Computed values

We ran DFT (LDA) on CaMgGe3 (Pmn21) and found that its average volume per atom is 23.8 Å3/atom.
We ran r2SCAN50 on ScYSe3 (P21/m) and found that its average volume per atom is 26.7 Å3/atom.